Computed values

- a-InGaZnO (In:Ga:Zn = 5:1:3), Zn atom (bonded to 4 O at 1.91 to 2.02 Å), non-defective cell, melt-quench realization 5: r²SCAN with semicore states (remark: such values missed their lab check; a learned potential made the glass) C_Q (e²qQ/h) of ⁶⁷Zn 10.4 MHz
- a-InGaZnO (In:Ga:Zn = 4:1:1), O atom (bonded to 4 In; 3.38 Å from the defect) at interstitial H (charge +1; as a hydroxyl; nearest metals In at 2.4 Å, In at 2.6 Å, In at 2.7 Å, Ga at 2.8 Å and Ga at 2.8 Å): LAK on r²SCAN geometries (remark: such values missed their lab check; a learned potential made the glass; includes a lasting rearrangement of the glass) NQCC C_Q for ¹⁷O -1.36 MHz
- aqueous cleavage of the Ti-N bond of Ti(OOH)(OH)2-NHTi(OH)3 (a cluster model of titanium nitride in peroxide) by H2O2 (keeping its O-O bond), 3 extra explicit H2O, [etchant] = 1 M, incoming ligand coordinates to the metal first: ωB97M-V/SMD//B3LYP-D4 (remark: this method missed its lab check; includes the metal's uptake of water; the metal may hold too few waters; forms with a further bridge, which can be much lower, were left out) electronic energy of the third intermediate, bond-intact adduct with a new group other than water on the metal, measured from the separated reactants -142.0 kJ/mol, electronic energy ΔE of the product complex referenced to the free reactants -188.2 kJ/mol
- bilayer GaSe-type In2SSe, AbbA CbbC stacking, top layer flipped relative to the bottom one so that Se faces Se, top layer Se-In-In-S from the bottom, stacking notation starts at the bottom, capitals mark anions: rev-vdW-DF2 with spin-orbit coupling (remark: not checked against measurements) highest valence-band energy minus the top-side vacuum energy, at 0.22 of the way from the Γ point to the K point -6.129 eV, layer-projected weight of the valence band maximum (VBM) on layer 1 from the bottom 50 %, layer-projected weight of the valence band maximum (VBM) on layer 2 from the bottom 50 %, conduction band minimum at Γ relative to the top vacuum level -5.103 eV, wavefunction weight on layer 1 from the bottom at the conduction band edge Ec 50 %, wavefunction weight on layer 2 from the bottom at the conduction band edge Ec 50 %
- a-InZnO (In:Zn = 1:5), Zn atom (bonded to 4 O; 3.78 Å from the defect) at an O vacancy (charge +2; the missing O was bonded to 1 In and 3 Zn; nearest metals Zn at 2.0 Å, Zn at 2.2 Å, Zn at 2.5 Å, In at 2.6 Å and In at 3.3 Å): LAK on r²SCAN geometries (remark: such values missed their lab check; a learned potential made the glass; the sign means little, as η is near 1) C_Q (e²qQ/h) of ⁶⁷Zn -20.0 MHz
- bare β-Mo2N(001), ordered monolayer of the amine C18H39N (R-NH2 → RNH2*, R = octadecyl), 3.69 molecules per nm², 2 per cell: optB88-vdW on rev-vdW-DF2 geometries (remark: not checked against measurements; r2SCAN+rVV10's magnetism here may be an artefact; noisy by about 0.05 eV) bare-substrate work function 4.15 eV
- O interstitial in amorphous Ga-Zn-O (Ga:Zn = 1:5), at a site where it rests at charge 0 as a peroxide ion, with O bonded to Ga at 1.93 Å, Zn at 2.03 Å, Zn at 2.18 Å, and O bonded to Zn at 2.07 Å, Ga at 2.25 Å: HISS (remark: a learned potential made the glass; not checked against measurements, and a related check on crystals missed; a single hole may be bound too weakly; one site in one model; includes a lasting rearrangement of the glass) (-2/-1) CTL below the CBM 1.95 eV, (-2/-1) CTL above the VBM 1.45 eV
- Ir segregant at the Σ3 (111)[1-10] STGB in bcc Mo, solute concentration at the boundary of 1 atom/0.69 nm²: r²SCAN (remark: this method missed its lab check) min E_seg vs. substitutional solute in bulk Mo (E_seg < 0: segregation favored) -1.47 eV
- amorphous InGaZnO4 (cooled at 270 K/ps), In atom (bonded to 6 O; 3.38 Å from the defect) at interstitial H (charge +1; as a hydroxyl; nearest metals Ga at 2.4 Å, Zn at 2.5 Å, Ga at 3.2 Å, Ga at 3.3 Å and In at 3.4 Å): LAK on r²SCAN geometries (remark: such values missed their lab check, which had only other elements; a learned potential made the glass; the sign means little, as η is near 1) C_Q(¹¹⁵In) 161 MHz
- amorphous organosilicate dielectric (SiCOH) averaging 0.33 methyl groups per silicon atom (simulated as Si30C10O55H30), reaction Si-O + CH3OH → Si-OCH3 + H-O of one molecule with one Si-O bond, for one representative 1.64 Å Si–O bond, attacked Si coordinated by 3 O and 1 C, leaving O by 2 Si, Si–O–Si angle 132°: r²SCAN+rVV10 (remark: not checked against measurements; the glass is a bond-switching model) energy of the molecular precursor state relative to the gas-phase molecule plus the empty glass -0.48 eV
- gas-phase dissociative ionization e⁻ + Mg(NHMe)(NEtMe) → Mg(NHMe)⁺ + NEtMe + 2 e⁻: PBE0-D3(BJ)//ωB97X-D3(BJ) (remark: not checked against measurements) thermochemical threshold at 0 K 9.85 eV
- antipolar orthorhombic (Pbca) Hf0.5Zr0.5O2 co-doped with 12.5 cat.% La and 6.25 cat.% W, fully relaxed Hf13Zr13La4W2O64 supercell, one special quasi-random structure: r²SCAN+rVV10 effective coordination number of tungsten 5.8, mean bond length of tungsten atoms 1.944 Å, effective coordination number of oxygen 3.2, mean bond length of oxygen atoms 2.132 Å